DFT results

Task: estimate the r2SCAN + T-matrix result for Y incorporated on the Ga sublattice in cubic GaAs (neutral charge state) (remark: not checked against measurements).
Answer: lowest resonant phonon-scattering frequency (sharp or broad, from the scattering phase shifts) 1.5 THz

Task: estimate the PBEsol (partly with r2SCAN force constants) + T-matrix result for Mo on Al's site in α-Al2O3 (R-3c) (neutral, 3 unpaired electrons) (remark: not checked against measurements; leaves out scattering by the defect's spin or reorientation).
Answer: lowest resonant phonon-scattering frequency (sharp or broad, from the scattering phase shifts) 5.4 THz

Task: estimate the r2SCAN + T-matrix result for Si in an interstitial position in diamond (C) (charge q = 0, 2S = 2) (remark: not checked against measurements; leaves out scattering by the defect's spin or reorientation).
Answer: lowest resonant phonon-scattering frequency (sharp or broad, from the scattering phase shifts) 9.3 THz

Task: estimate the HSE06 (partly with r2SCAN force constants) + T-matrix result for Ti incorporated on the Sn sublattice in rutile SnO2 (neutral charge state) (remark: not checked against measurements).
Answer: lowest resonant phonon-scattering frequency (sharp or broad, from the scattering phase shifts) 7.9 THz

Task: estimate the PBEsol (partly with r2SCAN force constants) + T-matrix result for Sb on Ge's site in rutile GeO2 (P42/mnm) (charge +1) (remark: not checked against measurements; the defect's scattering is probably a little low; a charged defect's resonance can depend on the cell's size).
Answer: lowest resonant phonon-scattering frequency (sharp or broad, from the scattering phase shifts) 4.4 THz

Q: What does PBEsol (partly with r2SCAN force constants) + T-matrix give for Au in an interstitial position in 3C-SiC (F-43m) (net charge +1 e) (remark: not checked against measurements; the defect's scattering is probably a little low; a charged defect's resonance can depend on the cell's size; from a small supercell, whose images affect the defect strongly)?
A: The lowest resonant phonon-scattering frequency (sharp or broad, from the scattering phase shifts) is 2.1 THz.

Task: estimate the PBEsol (partly with r2SCAN force constants) + T-matrix result for Ta incorporated on the Zn sublattice in wurtzite ZnO (P63mc) (net charge +3 e) (remark: not checked against measurements; the defect's scattering is probably a little low; a charged defect's resonance can depend on the cell's size).
Answer: lowest resonant phonon-scattering frequency (sharp or broad, from the scattering phase shifts) 1.3 THz

Q: What does r2SCAN + T-matrix give for Zn in an interstitial position in diamond cubic Si (neutral charge state) (remark: not checked against measurements)?
A: The lowest resonant phonon-scattering frequency (sharp or broad, from the scattering phase shifts) is 2.8 THz.

Q: What does PBEsol (partly with r2SCAN force constants) + T-matrix give for Cr on Al's site in wurtzite AlN (P63mc) (charge -1, 4 unpaired electrons) (remark: not checked against measurements; the defect's scattering is probably a little low; a charged defect's resonance can depend on the cell's size; leaves out scattering by the defect's spin or reorientation; sensitive to a small gap between the defect's levels)?
A: The lowest resonant phonon-scattering frequency (sharp or broad, from the scattering phase shifts) is 3.1 THz.

Q: What does HSE06 (partly with r2SCAN force constants) + T-matrix give for Sb incorporated on the P sublattice in c-BP (neutral charge state) (remark: not checked against measurements)?
A: The lowest resonant phonon-scattering frequency (sharp or broad, from the scattering phase shifts) is 4.6 THz.

Q: What does r2SCAN + T-matrix give for Na in an interstitial position in rock-salt MgO (net charge +1 e) (remark: not checked against measurements; the defect's scattering is probably a little low; a charged defect's resonance can depend on the cell's size)?
A: The lowest resonant phonon-scattering frequency (sharp or broad, from the scattering phase shifts) is 2.1 THz.